First-principles data

Calculations on LuNi4Sn (F-43m) with PW91 yield a D(E) averaged from about 0.2 eV below to about 0.2 eV above EF of 0.886 states/eV per atom. With LAK, we obtain for HgZnSSe (R3m) (+3% biaxial strain in the (0001) plane) a calculated bandgap energy of 0.40 eV.